DFT results

We ran DFT (r2SCAN) on NbMo2Ge6 (C222) and found that its shear elastic modulus is 120 GPa, its Young modulus is 290 GPa, its Poisson ratio is 0.21, its ρ is 8.63 g/cc, its bulk modulus is 166 GPa and its universal anisotropy is 0.05.
We ran DFT (r2SCAN) on Ag₈OF₆ (R3̄) and found that its shear elastic modulus is 5.7 GPa, its Young modulus is 16.7 GPa, its Poisson ratio is 0.46, its ρ is 7.36 g/cc, its bulk modulus is 77.7 GPa and its universal anisotropy is 2.3.
We ran DFT (r2SCAN) on La₃Ag₂Sn₄ (C2/m) and found that its shear elastic modulus is 33.7 GPa, its Young modulus is 86.3 GPa, its Poisson ratio is 0.28, its ρ is 7.40 g/cc, its bulk modulus is 64.2 GPa and its universal anisotropy is 0.89.
We ran DFT (r2SCAN) on MoPt₅ (Cmmm) and found that its shear elastic modulus is 93.2 GPa, its Young modulus is 251 GPa, its Poisson ratio is 0.35, its ρ is 19.4 g/cc, its bulk modulus is 271 GPa and its universal anisotropy is 0.29.
When Ca₃Al₂Ge₃O₁₂ garnet is calculated with DFT (r2SCAN), the shear elastic modulus is 93.9 GPa, the Young modulus is 234 GPa, the Poisson ratio is 0.25, the ρ is 4.36 g/cc, the bulk modulus is 155 GPa and the universal anisotropy is 0.00. Measurements on Ca3Al2Ge3O12 (Ia-3d) find a density of 4.37 g/cm³ (garnet, powder, buoyancy in n-octane).
When NaCl-type lanthanum monosulfide is calculated with r2SCAN+rVV10, the shear elastic modulus is 42.3 GPa, the Young modulus is 109 GPa, the Poisson ratio is 0.29, the ρ is 5.63 g/cc, the bulk modulus is 87.8 GPa and the universal anisotropy is 2.7. As measured, LaS (Fm-3m) has a density of 5.61 g/cm³ (x-ray) and a bulk modulus of 89 GPa.
When NdAgPb (P6₃mc) is calculated with DFT (r2SCAN), the shear elastic modulus is 37.8 GPa, the Young modulus is 95.6 GPa, the Poisson ratio is 0.26, the ρ is 9.67 g/cc, the bulk modulus is 66.1 GPa and the universal anisotropy is 0.19.
When Nb3Ni5Sb5 (C2) is calculated with DFT (r2SCAN), the shear elastic modulus is 64.3 GPa, the Young modulus is 164 GPa, the Poisson ratio is 0.28, the ρ is 7.71 g/cc, the bulk modulus is 123 GPa and the universal anisotropy is 0.05.
When LaNi₅P₂ (Immm) is calculated with DFT (r2SCAN), the shear elastic modulus is 56.6 GPa, the Young modulus is 151 GPa, the Poisson ratio is 0.34, the ρ is 7.59 g/cc, the bulk modulus is 154 GPa and the universal anisotropy is 2.1.
We ran DFT (r2SCAN) on MgRh₃Sn₂ (Cmmm) and found that its shear elastic modulus is 66.4 GPa, its Young modulus is 175 GPa, its Poisson ratio is 0.32, its ρ is 9.83 g/cc, its bulk modulus is 163 GPa and its universal anisotropy is 0.51.
We ran DFT (r2SCAN) on TaNb₅C₆ (C2/m) and found that its shear elastic modulus is 217 GPa, its Young modulus is 530 GPa, its Poisson ratio is 0.22, its ρ is 8.84 g/cc, its bulk modulus is 316 GPa and its universal anisotropy is 0.21.
When V₄ZnC₂As (P6̄m2) is calculated with DFT (r2SCAN), the shear elastic modulus is 120 GPa, the Young modulus is 296 GPa, the Poisson ratio is 0.23, the ρ is 6.45 g/cc, the bulk modulus is 182 GPa and the universal anisotropy is 0.14.
We ran DFT (r2SCAN) on Y₂TaNi₉ (P4/mmm) and found that its shear elastic modulus is 78.1 GPa, its Young modulus is 201 GPa, its Poisson ratio is 0.29, its ρ is 9.26 g/cc, its bulk modulus is 157 GPa and its universal anisotropy is 0.11.
We ran DFT (r2SCAN) on Ca₃YIn₄ (P4/mmm) and found that its shear elastic modulus is 23.6 GPa, its Young modulus is 59.7 GPa, its Poisson ratio is 0.27, its ρ is 4.99 g/cc, its bulk modulus is 42.5 GPa and its universal anisotropy is 3.4.
We ran DFT (r2SCAN) on Ta₁₀Ge₇ (P3̄1m) and found that its shear elastic modulus is 98.6 GPa, its Young modulus is 255 GPa, its Poisson ratio is 0.29, its ρ is 13.7 g/cc, its bulk modulus is 204 GPa and its universal anisotropy is 0.22.
We ran r2SCAN+U on NiAuF₆ (R3̄) and found that its shear elastic modulus is 26.0 GPa, its Young modulus is 64.0 GPa, its Poisson ratio is 0.23, its ρ is 6.12 g/cc, its bulk modulus is 36.7 GPa and its universal anisotropy is 3.0.
When Sc₅ZrIn₂ (Pbam) is calculated with DFT (r2SCAN), the shear elastic modulus is 43.7 GPa, the Young modulus is 109 GPa, the Poisson ratio is 0.24, the ρ is 4.91 g/cc, the bulk modulus is 70.2 GPa and the universal anisotropy is 0.61.
We ran DFT (r2SCAN) on Cu₆TiMoSe₈ (P4̄2m) and found that its shear elastic modulus is 23.9 GPa, its Young modulus is 59.4 GPa, its Poisson ratio is 0.24, its ρ is 5.48 g/cc, its bulk modulus is 38.7 GPa and its universal anisotropy is 0.23.
We ran r2SCAN+U on Ca2InMoO6 (P21/c) and found that its shear elastic modulus is 74.7 GPa, its Young modulus is 194 GPa, its Poisson ratio is 0.30, its ρ is 5.20 g/cc, its bulk modulus is 160 GPa and its universal anisotropy is 0.05.
When Ta2Cr3Al (R-3m) is calculated with DFT (r2SCAN), the shear elastic modulus is 104 GPa, the Young modulus is 270 GPa, the Poisson ratio is 0.30, the ρ is 10.8 g/cc, the bulk modulus is 229 GPa and the universal anisotropy is 0.26.
When CaMg30FeO32 (P4/mmm) is calculated with r2SCAN+U, the shear elastic modulus is 128 GPa, the Young modulus is 305 GPa, the Poisson ratio is 0.19, the ρ is 3.66 g/cc, the bulk modulus is 164 GPa and the universal anisotropy is 0.14.
When Na₂Mn₂O₃ (P4₃2₁2) is calculated with r2SCAN+U, the shear elastic modulus is 26.2 GPa, the Young modulus is 70.2 GPa, the Poisson ratio is 0.34, the ρ is 3.59 g/cc, the bulk modulus is 72.8 GPa and the universal anisotropy is 0.41.
We ran DFT (r2SCAN) on La3ON2 (Immm) and found that its shear elastic modulus is 70.0 GPa, its Young modulus is 178 GPa, its Poisson ratio is 0.27, its ρ is 7.06 g/cc, its bulk modulus is 132 GPa and its universal anisotropy is 0.04.
When ordered TiIn₀.₇₅Ga₀.₂₅ (P4/mmm) is calculated with DFT (r2SCAN), the shear elastic modulus is 63.0 GPa, the Young modulus is 157 GPa, the Poisson ratio is 0.25, the ρ is 6.90 g/cc, the bulk modulus is 103 GPa and the universal anisotropy is 0.45.
When CsEr₆CI₁₂ (R3̄) is calculated with r2SCAN+rVV10, the shear elastic modulus is 15.8 GPa, the Young modulus is 38.5 GPa, the Poisson ratio is 0.22, the ρ is 6.26 g/cc, the bulk modulus is 22.8 GPa and the universal anisotropy is 0.07.
We ran DFT (r2SCAN) on Ca₄N₂HBr (R3̄m) and found that its shear elastic modulus is 40.4 GPa, its Young modulus is 98.2 GPa, its Poisson ratio is 0.22, its ρ is 3.08 g/cc, its bulk modulus is 56.0 GPa and its universal anisotropy is 0.31.
When NaMg₂(SeO₃)₂(OH) (Pnma) is calculated with DFT (r2SCAN), the shear elastic modulus is 24.3 GPa, the Young modulus is 63.6 GPa, the Poisson ratio is 0.31, the ρ is 3.44 g/cc, the bulk modulus is 56.2 GPa and the universal anisotropy is 1.3.
We ran DFT (r2SCAN) on Cr₃NiRh₁₂ (P4/mmm) and found that its shear elastic modulus is 143 GPa, its Young modulus is 358 GPa, its Poisson ratio is 0.25, its ρ is 11.2 g/cc, its bulk modulus is 241 GPa and its universal anisotropy is 0.44.
When SrMg₄Pt₂ (P4₂/mnm) is calculated with DFT (r2SCAN), the shear elastic modulus is 27.2 GPa, the Young modulus is 71.7 GPa, the Poisson ratio is 0.32, the ρ is 6.39 g/cc, the bulk modulus is 64.3 GPa and the universal anisotropy is 0.23.
When Sr₅Ag₂Sn (I4/mcm) is calculated with DFT (r2SCAN), the shear elastic modulus is 13.8 GPa, the Young modulus is 35.3 GPa, the Poisson ratio is 0.28, the ρ is 4.43 g/cc, the bulk modulus is 26.5 GPa and the universal anisotropy is 0.58.
When AgScP₂S₆ (P3̄1c) is calculated with r2SCAN+rVV10, the shear elastic modulus is 17.2 GPa, the Young modulus is 43.6 GPa, the Poisson ratio is 0.27, the ρ is 3.18 g/cc, the bulk modulus is 25.1 GPa and the universal anisotropy is 2.3.
When Rb₂TaSBr₅ (I4mm) is calculated with r2SCAN+rVV10, the shear elastic modulus is 9.2 GPa, the Young modulus is 23.6 GPa, the Poisson ratio is 0.28, the ρ is 4.64 g/cc, the bulk modulus is 17.5 GPa and the universal anisotropy is 0.92.